Calculated properties

- V_O with 2 added F near the a-SiO₂/a-InGaZnO₄ interface, 2.2 Å from interface 1 on the amorphous InGaZnO₄ side: HISS (remark: one site in one model; not checked against measurements) binding energy (positive if bound) relative to 2 free F atoms (charge 0 before and after) 9.43 eV, binding energy (positive if bound) relative to 2 free F atoms (Fermi level at the CBM of amorphous InGaZnO4) 9.43 eV